First-principles data

According to DFT (r2SCAN), chalcopyrite CuAlS2 (space group I-42d) has a largest linear electro-optic coefficient of 0.16 pm/V, a maximum electro-optic figure of merit n³r of 2.34 pm/V and a largest electro-optic n³r normalised to the permittivity along the field of 0.30 pm/V.
According to DFT (r2SCAN), chalcopyrite copper aluminum selenide has a largest linear electro-optic coefficient of 0.82 pm/V, a maximum electro-optic figure of merit n³r of 15.0 pm/V and a largest electro-optic n³r normalised to the permittivity along the field of 1.71 pm/V.
According to r2SCAN and r2SCAN+rVV10, Mg4Te3S (space group Pmn21) has a largest linear electro-optic coefficient of 0.45 pm/V and a maximum electro-optic figure of merit n³r of 4.74 pm/V.
At the DFT (r2SCAN) level, Al8SiO14 (space group Pmc2_1, #26) shows a largest linear electro-optic coefficient of 0.18 pm/V and a maximum electro-optic figure of merit n³r of 0.78 pm/V.
At the DFT (r2SCAN) level, melilite-type Sm2Be2GeO7 shows a largest linear electro-optic coefficient of 0.11 pm/V, a maximum electro-optic figure of merit n³r of 0.82 pm/V and a largest electro-optic n³r normalised to the permittivity along the field of 0.09 pm/V.
At the DFT (r2SCAN) level, CuAlSeS (space group Cc, #9) shows a largest linear electro-optic coefficient of 0.81 pm/V, a maximum electro-optic figure of merit n³r of 13.6 pm/V and a largest electro-optic n³r normalised to the permittivity along the field of 1.58 pm/V.
According to DFT (r2SCAN), melilite-type Ho2Be2SiO7 has a largest linear electro-optic coefficient of 0.21 pm/V, a maximum electro-optic figure of merit n³r of 1.32 pm/V and a largest electro-optic n³r normalised to the permittivity along the field of 0.12 pm/V.
At the DFT (r2SCAN) level, Be2GeSiN4 (space group I-4, #82) shows a largest linear electro-optic coefficient of 0.12 pm/V, a maximum electro-optic figure of merit n³r of 1.16 pm/V and a largest electro-optic n³r normalised to the permittivity along the field of 0.13 pm/V.